DFT results

the (001) ordered Ta0.5Nb0.5C surface (I41/amd, no. 141) (6.7 Å thick film) was studied in r2SCAN+SOC, where its near-Fermi-level density of states (DOS, window half-width ≈ 0.2 eV) equals 0.340 states/eV per atom. the (110) CsCl2 surface (I4/mmm, no. 139) (10.0 Å thick film) was studied in HSE06 hybrid DFT, where its average nearest-neighbor distance equals 2.779 Å, its height difference between the highest and lowest nuclei in the film equals 6.838 Å and its shortest interatomic contact equals 2.063 Å. Within GGA-PBEsol, BaPt3As (Cmcm, no. 63) is found to have a Debye characteristic temperature from elastic data of 210.5 K. Within HSE06 hybrid DFT, the (110) MgNi2Ga surface (P4/mmm, no. 123) (6.2 Å thick film) (remark: doubtful) is found to have a near-Fermi-level density of states (DOS, window half-width ≈ 0.2 eV) of 0.557 states/eV per atom. Within PBEsol+DMFT, the (110) MnFe8 surface (I4/mmm, no. 139) (11.8 Å thick film) is found to have a largest persistent d-electron local moment in the paramagnet of 2.126 Bohr magnetons and a max. d-shell μ_inst of 2.588 Bohr magnetons. Within r2SCAN+rVV10, a neutral F vacancy (site 1 of 4) in Ge2OF4 (Cc) (28-atom cell) is found to have a mean radial displacement of the defect's first coordination shell (positive outward) of -0.096 Å and a maximum host-atom displacement of 0.286 Å. Within HSE03, the (10-10) Zr8NO2 surface (P-3m1, no. 164) (11.7 Å thick film) (remark: doubtful: it includes the strain energy of another functional's geometry) is found to have an E_surf of 1.58 J/m². The (11-20) surface of Hf3RhS6 (R-3) (12.1 Å film) was studied in GGA-PBEsol, where its calculated E_gap equals 0.00 eV. Mg2AuSn (P4/mmm, no. 123) was studied in PET-OMat-S (machine-learned potential), where its cell volume per atom equals 21.1 Å³/atom. the (110) BaPt2Sb2 surface (C2/m, no. 12) (9.5 Å thick film) was studied in HSE06 hybrid DFT, where its WF equals 3.84 eV. ordered Au2Si0.5Ge0.5O3 (P1, no. 1) was studied in GGA-PBEsol, where its cell volume per atom equals 14.5 Å³/atom. the (001) Sc4BBi2 surface (I4/mmm, no. 139) (22.4 Å thick film) was studied in GGA-PBEsol, where its near-Fermi-level density of states (DOS, window half-width ≈ 0.2 eV) equals 0.732 states/eV per atom. Within r2SCAN meta-GGA, the (11-20) VHf2TaC4 surface (R-3m, no. 166) (7.9 Å thick film) is found to have a near-Fermi-level density of states (DOS, window half-width ≈ 0.2 eV) of 0.257 states/eV per atom. the (001) Ta2NiSi2 surface (C2/m, no. 12) (8.0 Å thick film) was studied in GGA-PBEsol, where its E_surf equals 2.70 J/m². SrPdAuSn2 (Cmme, no. 67) was studied in HSE06 hybrid DFT, where its near-Fermi-level density of states (DOS, window half-width ≈ 0.4 eV) equals 0.351 states/eV per atom. Within r2SCAN meta-GGA, the (010) surface of CaZr5N6 (C2/m) (14.6 Å film) is found to have an average nearest-neighbor distance of 2.224 Å, a height difference between the highest and lowest nuclei in the film of 12.96 Å and a shortest interatomic contact of 2.114 Å. Within TM, a film with its surfaces parallel to the (10-10) planes of Mg5Cu (~9 Å thick ({11-20} of the parent hexagonal lattice)) is found to have a WF of 3.53 eV. Within DSH, Cd2ZnTe3 (P1, no. 1) is found to have a calculated widest DOS gap near the Fermi level E_F of 1.716 eV and a calculated gap between the highest occupied and lowest unoccupied levels of 1.716 eV. the (010) Hf2Ti3Ge4 surface (P21/c, no. 14) (10.3 Å thick film) was studied in optB88-vdW (remark: doubtful: it includes the strain energy of another functional's geometry), where its E_surf equals 2.14 J/m². The (11-20) surface of B4PAs2Sb (R3m) (3.4 Å film) was studied in HISS+SOC, where its conduction band minimum below the vacuum level equals 3.83 eV. Within DFT-LDA, an iodine-for-chlorine substitution (I_{Cl}) in LuWO4Cl (P-1, no. 2) (1/4 substitution) (remark: doubtful: it includes the strain energy of another functional's geometry) is found to have an energy of substitution of 1.04 eV. A neutral helium interstitial (He_{i}) in CaBi2SnO6 (R3, no. 146) (40 atoms per supercell) was studied in HSE06 hybrid DFT, where its maximum host-atom displacement equals 0.166 Å. A neutral Al-on-Cu antisite in TiCuAl (P-6m2) (36-atom cell) was studied in r2SCAN+rVV10, where its near-Fermi-level density of states (DOS, window half-width ≈ 0.4 eV) equals 0.647 states/eV per atom. A zinc-for-nickel substitution (Zn_{Ni}) in L12 Ni3Si (1/24 substitution) was studied in HSE06 hybrid DFT, where its energy of substitution equals 0.05 eV. Sc2IrAg (Fm-3m) was studied in HSE12s+SOC, where its calculated E_gap equals 0.00 eV. Within HSE06 hybrid DFT, SrCaSe4 (P4/nbm) is found to have a formation energy from the elements of -1.46 eV atom⁻¹. the (001) Pt5P2 surface (C2/c, no. 15) (7.3 Å thick film) was studied in HSE06 hybrid DFT, where its WF equals 5.19 eV. Within AM05, a neutral Co-on-Sn antisite in SnCo3Ge2 (P6/mmm) (36-atom cell) is found to have a near-Fermi-level density of states (DOS, window half-width ≈ 0.4 eV) of 0.719 states/eV per atom, a spin polarization P close to the Fermi level of -8.60 %, a total magnetic moment per cell of 3.969 Bohr magnetons and a maximum site-projected spin moment of 2.128 Bohr magnetons. Ti3Mo3Ge2Si (P-62m) was studied in SevenNet-l3i5 (machine-learned potential), where its incompressibility equals 197 GPa. Mg2PtSn (P63/mmc, no. 194) was studied in PET-MAD-S 1.6 (machine-learned potential), where its cell volume per atom equals 19.5 Å³/atom. Neutral tungsten on the molybdenum site (W_{Mo}) in ordered W0.8Mo0.2 (I4/m, no. 87) (W-rich limit, 25-atom supercell) was studied in r2SCAN meta-GGA, where its formation energy E_f equals 0.01 eV. the (010) TiTaMo2 surface (Cmcm, no. 63) (8.9 Å thick film) was studied in HSE03, where its calculated E_gap equals 0.00 eV.